DFT results

When the initial uptake of (ethylcyclopentadienyl)(pyrrolyl)ruthenium after the inhibitor acetic acid (100 Pa; a layer with a one-molecule gap in each cell wherever it stays, which leaves SiOCH with none) on Ru(0001) (bare) versus SiOCH, represented by methylated amorphous SiO2 with 2.8 Si–CH3 and 1.4 OH per nm² (precursor pressure of 10 Pa) is calculated with transition-state theory on r2SCAN+rVV10 (no better than guessing on published processes) (remark: this method missed its lab check on sticking probabilities; first steps on ideal surfaces, not a film's selectivity; one patch of a glass that a learned potential made; the slab may have a lower form; this approach missed its lab check on selectivity; uptake on Ru(0001) is rough), the log10 of the uptake rate on Ru(0001) over that on SiOCH (150 °C) is -2.8, the log10 of the uptake rate on Ru(0001) over that on SiOCH (250 °C) is -3.2 and the log10 of the uptake rate on Ru(0001) over that on SiOCH (350 °C) is -3.4.